Computed values

PBEsol gives Na2Be2SbAs in P-3m1, No. 164 (2/2 superlattice) a ΔHf of -0.24 eV/atom. LDA gives RhAsTe in P213 a ΔHf of -0.54 eV/atom. PBEsol predicts that Zn4SSe2Te in P3m1 has a ΔHf of -0.60 eV/atom. LAK gives Ba2Pb2As2O in I4/mmm, No. 139 (remark: doubtful: it includes the strain energy of another functional's geometry) a ΔHf of -1.02 eV/atom. PET-MAD-S 1.6 (machine-learned potential) gives K3NaN4Br2 in Cm, No. 8 a ΔHf of -0.91 eV/atom. vdW-DF-cx predicts that La2Pd2SnAs in P-6m2 (remark: doubtful: it includes the strain energy of another functional's geometry) has a ΔHf of -1.04 eV/atom. r2SCAN+D3(BJ) gives Al2P2SeS5 in Cm, No. 8 a ΔHf of -0.62 eV/atom. PET-OMAD-S (machine-learned potential) gives V3Mo5 in Im-3m, No. 229 a ΔHf of -0.12 eV/atom. HSE06 gives YAgO2 in P2/m, No. 10 (remark: doubtful: it includes the strain energy of another functional's geometry) a ΔHf of -2.32 eV/atom. PBEsol predicts that Cs2Ag2Si3C in Pmm2, No. 25 has a ΔHf of 0.68 eV/atom. PBEsol gives Li2AgPSe4 in I-42m, No. 121 a ΔHf of -0.52 eV/atom. RPA@PBEsol gives NiCoS2 in R-3m, No. 166 (remark: doubtful: it includes the strain energy of another functional's geometry) a ΔHf of -0.26 eV/atom. WC gives CaAu4Ag2 in I4/mmm, No. 139 a ΔHf of -0.34 eV/atom. WC predicts that Ba2AuAs in R-3m, No. 166 has a ΔHf of -0.86 eV/atom. PBEsol gives GeMoO4 in I41md, No. 109 a ΔHf of -1.75 eV/atom. AM05 gives TaMo in Cmme, No. 67 a ΔHf of -0.07 eV/atom. PBEsol predicts that Hf2TaC2N in I4mm has a ΔHf of -1.21 eV/atom. vdW-DF3-opt1 predicts that Ba2MgCdAu4Zn4 in C2/m, No. 12 (remark: doubtful: it includes the strain energy of another functional's geometry) has a ΔHf of -0.48 eV/atom. MACE-MPA-0 (machine-learned potential) predicts that YHf2NbO8 in I-4 has a ΔHf of -3.43 eV/atom. LDA predicts that V5Sn in Cmmm, No. 65 (remark: doubtful: it includes the strain energy of another functional's geometry) has a ΔHf of 0.00 eV/atom. HSE06 gives TaMoCoPt in Pmmm, No. 47 a ΔHf of -0.18 eV/atom. optB86b-vdW predicts that Cs2PdH4 in P42/mnm has a ΔHf of -0.31 eV/atom. HSE06 predicts that CdHg2MgS4 in Cm, No. 8 has a ΔHf of -0.71 eV/atom. In the lab, CoSi2 (Fm-3m) shows a formation enthalpy of -24.6 kcal/mol (298 K). RPA@r2SCAN gives CaF2-type CoSi2 a ΔHf of -0.30 eV/atom.